First-principles data

In3Bi3Se8 in R-3m, rhombohedral, Sb-for-Bi substitution (SbBi), 1 out of 6 by HSE06 → density of states within about 0.4 eV of the Fermi level 0.218 states/eV per atom
Y5SiSe5 in C2/m, monoclinic by PBEsol → density of states within about 0.4 eV of the Fermi level 0.202 states/eV per atom, shear modulus (Hill average) 42.44 GPa, Young's modulus (Hill average) 104.8 GPa, Poisson's ratio (Hill average) 0.234, longitudinal speed of sound in a polycrystal 4.854 km/s, transverse speed of sound in a polycrystal 2.859 km/s